Calculated properties

| compound | space group | experimental value | functional | bulk modulus K [GPa] |
|---|---|---|---|---|
| NbWMo2 | P2/m | - | PET-OMat-S (machine-learned potential) | 243 |
| Cs₂TaNbO₆ | No. 123 | - | DFT (r2SCAN) | 188 |
| Ti2S3Te | R-3m | - | SevenNet-l3i5 (machine-learned potential) | 45 |
| ordered Ta₀.₅Nb₀.₅ | No. 221 | - | MACE-MPA-0 (machine-learned potential) | 174 |
| TaSi₃Ge₄ | No. 115 | - | GFN1-xTB (tight binding) | 78 |
| wurtzite GaP | - | GaP (F-43m): bulk modulus 88.8 GPa | DFT-PBEsol | 87 |
| MnCoSb₆ | No. 12 | - | PET-OMat-S (machine-learned potential) | 62 |
| ordered Zn₀.₅Hg₀.₅S | No. 115 | - | PBE+D4 | 66 |